Computed values

[r²SCAN+rVV10] LaCeH₂I₄ (space group P6̄m2): electrons per atom (filled shells, La 5d) = 1.9, electrons per atom (filled shells, La 4f) = 0.2, band centre from the valence band top (filled shells, La 4f) = -2.39 eV, electrons per atom (filled shells, Ce 5d) = 1.9, electrons per atom (filled shells, Ce 4f) = 1.2, band centre from the valence band top (filled shells, Ce 4f) = -0.27 eV
[r2SCAN] Co₂B (space group Fddd): density = 8.28 g/cm³; vs experiment: Co2B (I4/mcm): density = 8100 kg/m³